Compound & Case & Method & Remark & Result \\
\hline
InGaZnO$_4$ in a low-density amorphous state at 5.24 g/cm³ & O atom (bonded to 2 In and 1 Zn; 1.60 Å from the defect) at interstitial H (charge +1; as a hydroxyl; nearest metals Zn at 2.4 Å, In at 2.5 Å, In at 2.7 Å, In at 2.7 Å and Zn at 3.6 Å) & r2SCAN & such values missed their lab check; a learned potential made the glass & oxygen-17 quadrupolar coupling C_Q 4.20 MHz; asymmetry η$_Q$ of the quadrupole coupling tensor 0.41 \\
Sr_Hf + V_O complex at the (010)-plane 180° domain wall in Pca2₁ orthorhombic HfO$_2$ & for a complex in the 0 charge state at (0, 0, 0) and (0.25, -0.25, -0.25) of the nonpolar parent cell, one per 53 Å² of wall, 3-fold oxygen site, tetragonal distortion inverted, polar layers in registry, Pbca-like wall advancing as O moves through the cation plane & r2SCAN+rVV10 & not checked against measurements; the defect partly reverses its neighbours; the defect changes its form as the wall passes; a layer can be half reversed, so the wall's places are only nominal; the defect's form is only metastable; a lower path may be missing; a lower form on the path isn't counted; a well on the path isn't counted & energy barrier for the domain wall to step through the defect in the easier direction 0.920 eV; barrier to the wall stepping through the defect in the less favourable direction 1.360 eV \\
MoCl$_4$/Mo(321) adsorption system & - & detailed balance with unit sticking on rev-vdW-DF2 & this method missed its lab check on binding energies; some starts fell apart, so it may be short-lived & common logarithm of the desorption rate coefficient k$_{des}$ in s⁻¹ at 200 °C -44.8; common logarithm of the desorption rate coefficient k$_{des}$ in s⁻¹ at 300 °C -33.9; common logarithm of the desorption rate coefficient k$_{des}$ in s⁻¹ at 400 °C -26.3 \\
m-HfO$_2$ & $\mathrm{Na_{i}}$ migration, path: the lowest for long-range travel within one plane, charge +1 & HSE06 & a rival form or path lies close; not checked against measurements & pressure derivative of the migration barrier, dE_m/dP 1.8 Å^3; rate of change of the diffusion barrier with equibiaxial tensile strain in the (001) plane -174 meV/%; strain sensitivity of the diffusion (migration) barrier, ∂E$_m$/∂ε, uniaxial stress along [100], tension positive 8 meV/% \\
dissociative electron attachment to gas-phase RhCl2Br yielding Br⁻ and RhCl2 & - & B2GP-PLYP-D3(BJ)//ωB97X-D3(BJ) & not checked against measurements; a ground state's spin is unsure & thermochemical threshold E$_{th}$(0 K) -1.35 eV \\
one Al atom on free-standing pristine graphene, at 4% biaxial tension & - & RPBE on r2SCAN+rVV10 geometries & not checked against measurements & through-plane migration barrier across the sheet from the landing site 7.53 eV \\
La replacing Ti in the TiN(001)/m-HfO$_2$(010)/TiN(001) MIM stack & site coordinated to 5 N and 1 O, 1.0 Å from the electrode's surface plane at interface 1, 9.4×10¹³ cm⁻² & LAK & one site in one model; includes a wider rearrangement of the stack; not checked against measurements & E^f(E$_F$ = E$_F$,electrode) with μ_La from dhcp La and μ_Ti from hcp Ti 0.89 eV \\
isolated neutral Si–Se diatomic system & head-on approach along the lowest potential curve found, at the stated c.m. energy & scalar-relativistic CCSD(T) & not checked against measurements & distance of closest approach at 1 eV 1.577 Å; distance of closest approach at 3 eV 1.530 Å; distance of closest approach at 10 eV 1.413 Å; distance of closest approach at 30 eV 1.228 Å; distance of closest approach at 100 eV 0.950 Å; distance of closest approach at 300 eV 0.710 Å \\
Ru on Zr's site in amorphous Zr41Si11N48 & mean over sites & PBEsol on r2SCAN geometries & not checked against measurements; a learned potential made the glass; some hops don't start from their lowest state; some hops end in hardly any well; some hops differ from the host atom's; sites were chosen for an easy hop of the host's atom & activation energy offset from zirconium self-diffusion by vacancy hopping (migration energy difference minus vacancy binding energy) -0.84 eV \\
the reaction Ru(dmpd)2* + O* → Ru(CH3C(CH)CHC(CH2)CH3)(dmpd)* + OH* on Ru(0001) & dmpd: 2,4-dimethylpentadienyl & RPBE//rev-vdW-DF2 & a lower path, on which other bonds change too, may exist & activation energy relative to the separately adsorbed reactants 1.60 eV \\
dissociation of adsorbed HCO into CO* and H* on Si-terminated Mo$_3$Si(110) & - & rev-vdW-DF2 & not checked against measurements & reaction energy relative to isolated adsorbed species, without coadsorbate interactions -0.52 eV \\
Si(100)-(2×1), with one OH and one H on each dimer, and every OH on the same side of the row & band of the torsion of OH bonded to Si (one mode per cell) at the reacting site after the step O-H* + Hf(NEtMe)4 → O-Hf(NEtMe)3* + HNEtMe, 1.2 nm² cell & r2SCAN+rVV10 & the product may have lower forms & contrib. of named motion to band 77 % \\
Si-doped t-HfO$_2$ (P42/nmc, 6.25% Si on cation sites) & stress-free, Hf$_{30}$Si$_2$O$_{64}$ SQS supercell, one configuration & LDA & the same calculation in r2SCAN+rVV10 missed its lab check; the tetragonal cell is distorted, and is tetragonal only on average & ΔE relative to the polar Pca2_1 phase -10.3 meV per formula unit \\
isolated neutral Rh–Bi diatomic system & classical trajectories on the repulsive branch of the lowest potential curve found, at the stated c.m. energy & scalar-relativistic Hartree-Fock & not checked against measurements & transport cross-section σ$_{tr}$ at E = 100 eV 5.88 Å²; transport cross-section σ$_{tr}$ at E = 300 eV 3.83 Å²; transport cross-section σ$_{tr}$ at E = 1000 eV 2.19 Å²; transport cross-section σ$_{tr}$ at E = 3000 eV 1.22 Å² \\
cleavage of the Si–N bond by aqueous OH⁻ in the Si(NH$_2$)$_3$-N(CH$_3$)$_2$ cluster model of SiCN & 1 M etchant, 3 more waters treated explicitly, associative channel & ωB97M-V/SMD//B3LYP-D4 & this method missed its lab check; ωB97M-V's Si-N barriers are far below those from measured etch rates & electronic part (gas phase) of the Gibbs activation barrier at 25 °C -22.0 kJ mol⁻¹; continuum solvation contribution to the Gibbs energy of activation at 25 °C 22.3 kJ mol⁻¹; ΔZPE‡ at 25 °C 8.0 kJ mol⁻¹; thermal enthalpy contribution to the Gibbs free energy of activation at 25 °C -4.7 kJ mol⁻¹; entropic contribution (−TΔS‡) to the Gibbs free energy of activation at 25 °C 63.5 kJ mol⁻¹ \\
gas-phase electron-impact dissociative ionization F$_3$NO + e⁻ → O⁺ + NF$_3$ + 2e⁻ & - & r2SCAN-D4//ωB97X-D3(BJ) & not checked against measurements & thermochemical threshold E$_{th}$(0 K) 17.03 eV \\